First-principles data

Zr2SiN4 (P63/mmc); PET-MAD, harmonic, on a structure that the potential relaxed and DFT didn't; lowest zone-center optical phonon frequency (MLIP, imaginary shown as negative): 79 cm^-1; MLIP highest zone-center phonon frequency without the non-analytical correction: 871 cm^-1; lowest cell-doubling zone-boundary phonon frequency (MLIP, imaginary modes shown as negative): 50 cm^-1; phonon ω_max (MLIP): 871 cm^-1
Al3Er2N5 (Pmn21); PET-OMat, harmonic, on a structure that the potential relaxed and DFT didn't; lowest zone-center optical phonon frequency (MLIP, imaginary shown as negative): 24 cm^-1; MLIP highest zone-center phonon frequency without the non-analytical correction: 848 cm^-1; lowest cell-doubling zone-boundary phonon frequency (MLIP, imaginary modes shown as negative): 10 cm^-1; most negative phonon frequency (MLIP, 0 if no imaginary modes): 0 cm^-1; phonon ω_max (MLIP): 848 cm^-1; mean phonon frequency ⟨ω⟩ (MLIP): 407 cm^-1
Ba2CuCoN2 (P21/c); PET-OMat, harmonic, on a structure that the potential relaxed and DFT didn't; lowest zone-center optical phonon frequency (MLIP, imaginary shown as negative): 29 cm^-1; MLIP highest zone-center phonon frequency without the non-analytical correction: 879 cm^-1; lowest cell-doubling zone-boundary phonon frequency (MLIP, imaginary modes shown as negative): 14 cm^-1; most negative phonon frequency (MLIP, 0 if no imaginary modes): 0 cm^-1; phonon ω_max (MLIP): 879 cm^-1; mean phonon frequency ⟨ω⟩ (MLIP): 234 cm^-1
Sc5MgSi (P21/m); PET-OMat, harmonic, on a structure that the potential relaxed and DFT didn't; lowest zone-center optical phonon frequency (MLIP, imaginary shown as negative): 33 cm^-1; MLIP highest zone-center phonon frequency without the non-analytical correction: 296 cm^-1; lowest cell-doubling zone-boundary phonon frequency (MLIP, imaginary modes shown as negative): -30 cm^-1; most negative phonon frequency (MLIP, 0 if no imaginary modes): -30 cm^-1; phonon ω_max (MLIP): 316 cm^-1
IrRu2O7 (Pnma); PET-OMat, harmonic, on a structure that the potential relaxed and DFT didn't; lowest zone-center optical phonon frequency (MLIP, imaginary shown as negative): 44 cm^-1; MLIP highest zone-center phonon frequency without the non-analytical correction: 734 cm^-1; lowest cell-doubling zone-boundary phonon frequency (MLIP, imaginary modes shown as negative): 27 cm^-1; most negative phonon frequency (MLIP, 0 if no imaginary modes): 0 cm^-1; phonon ω_max (MLIP): 737 cm^-1; mean phonon frequency ⟨ω⟩ (MLIP): 389 cm^-1
AlSc2BiTe5 (Pm); PET-MAD, harmonic, on a structure that the potential relaxed and DFT didn't; lowest zone-center optical phonon frequency (MLIP, imaginary shown as negative): 7 cm^-1; MLIP highest zone-center phonon frequency without the non-analytical correction: 394 cm^-1; lowest cell-doubling zone-boundary phonon frequency (MLIP, imaginary modes shown as negative): 4 cm^-1; most negative phonon frequency (MLIP, 0 if no imaginary modes): 0 cm^-1; phonon ω_max (MLIP): 394 cm^-1; mean phonon frequency ⟨ω⟩ (MLIP): 131 cm^-1
PtZnS2 (P42/mmc); PET-MAD, harmonic, on a structure that the potential relaxed and DFT didn't; lowest zone-center optical phonon frequency (MLIP, imaginary shown as negative): 59 cm^-1; MLIP highest zone-center phonon frequency without the non-analytical correction: 394 cm^-1; lowest cell-doubling zone-boundary phonon frequency (MLIP, imaginary modes shown as negative): 25 cm^-1; most negative phonon frequency (MLIP, 0 if no imaginary modes): 0 cm^-1; phonon ω_max (MLIP): 399 cm^-1; mean phonon frequency ⟨ω⟩ (MLIP): 223 cm^-1
IrMnCsH6 (P213); PET-OMat, harmonic, on a structure that the potential relaxed and DFT didn't; lowest zone-center optical phonon frequency (MLIP, imaginary shown as negative): 35 cm^-1; MLIP highest zone-center phonon frequency without the non-analytical correction: 1965 cm^-1; lowest cell-doubling zone-boundary phonon frequency (MLIP, imaginary modes shown as negative): 28 cm^-1; most negative phonon frequency (MLIP, 0 if no imaginary modes): 0 cm^-1; phonon ω_max (MLIP): 1967 cm^-1; mean phonon frequency ⟨ω⟩ (MLIP): 745 cm^-1